First-principles data

With PBEsol, we obtain for TlInSn2Bi2 (space group P1) a configurational energy (Pm ordering taken as zero) of -1.748 meV per atom.

Calculations on In4N3P (space group Cc) with PET-MAD-S 1.6 (machine-learned potential) yield a configurational energy (Pm ordering taken as zero) of 2.220 meV per atom.

With r2SCAN, we obtain for ordered BaPdSe0.5S1.5 (space group C2) a configurational energy (Pm ordering taken as zero) of -1.755 meV per atom.

Calculations on InAu2Sb (space group P21/m) (P21/m ordered phase, 60% dissimilar pairs) with r2SCAN (remark: doubtful) yield a configurational energy (Pm ordering taken as zero) of 5.064 meV per atom.